L12 Ni3Sn (Pm-3m), (111) surface, 8.5 Å film / CHGNet 0.3.0 (machine-learned potential) / surface energy 1.02 J/m2
Os<sub>2</sub>U (No. 194), (10-10) face, 4.7 Å thick film / PET-MAD-S 1.6 (machine-learned potential) / surface energy 2.67 J/m2
Ga<sub>5</sub>IrZr<sub>3</sub> (No. 189), (10-10) face, 11.5 Å thick film / HSE06 (remark: doubtful: it includes the strain energy of another functional's geometry) / surface energy 1.52 J/m2
Zn<sub>2</sub>Ti<sub>3</sub>N (No. 213), (001) face, 6.8 Å thick film / r²SCAN / surface energy 2.25 J/m2